| formula | space group | case | method | result |
|---|---|---|---|---|
| orthorhombic iron(III) fluoride | Cmcm, orthorhombic | start: HSE06 | spin-polarised G₀W₀@HSE06 (with PBEsol+U's spin-orbit coupling added) | E_g (HSE06+G0W0+SOC) 4.57 eV; conduction band edge spin splitting (HSE06+G0W0 with SOC) 0.00 eV; offset of the lowest unoccupied d level above the conduction band edge from HSE06-based G₀W₀ including spin-orbit coupling 0.00 eV |
| cubic IrCd3O6 | Ia-3, cubic | element: O, hole: whole | r²SCAN, with a whole hole | first-inflection energy of the oxygen K absorption edge with a full 1s core hole 528.2 eV; full-core-hole first-peak position in O 1s XAS 528.6 eV; absorption cross-section at the first O K-edge peak with a full core hole 0.285 Mb; O K-edge XANES main peak position with a full core hole 533.9 eV |
| 2H-niobium disulfide | - | - | r2SCAN | maximum atomic magnetic moment μ_max 0.44 μB; saturation magnetization 0.00 T; FM stabilisation energy against the most favourable competing order -6.2 meV per magnetic atom |
| AgTiVO5 | P-1 | - | r2SCAN | calculated direct band gap 2.10 eV |